Simulation summary

An O atom (neighbours Zn at 1.95 Å (which has 3 O), Zn at 1.98 Å (4 O), In at 2.15 Å (6 O), In at 2.34 Å (6 O); 2.83 Å from the defect) at an O vacancy holding one H (charge 0; as H on metal; the missing O was bonded to 1 In, 1 Ga and 1 Zn; nearest metals In at 1.9 Å, Zn at 2.0 Å, Ga at 2.3 Å, In at 2.8 Å and In at 3.5 Å) in amorphous InGaZnO4 was studied in HSE06 on r2SCAN geometries (remark: not checked against measurements; a learned potential made the glass; it may ionize in a larger cell; this form is never the stable one in HSE06), where its contact hyperfine parameter for O-17 equals -52.3 MHz, its principal ¹⁷O hyperfine coupling constant of smallest magnitude equals -42.9 MHz, its principal ¹⁷O hyperfine coupling constant of intermediate magnitude equals -43.0 MHz and its largest-magnitude principal component of the oxygen-17 hyperfine interaction equals -71.1 MHz.
The etch step (*O)2SiF2 + CH3F(g) → (*O)SiF3 + *OCH3 (CH3F breaking the Si-O back bond) on α-quartz SiO2(0001) with 9.7 F per nm² (1.44 nm² cell) was studied in HSE06-D3(BJ)//r2SCAN+rVV10 with a ωB97M-V cluster correction (remark: not checked against measurements), where its binding energy of the reactant to the surface (negative if bound) equals -0.20 eV and its E(product) − E(separated reactants) equals 0.48 eV.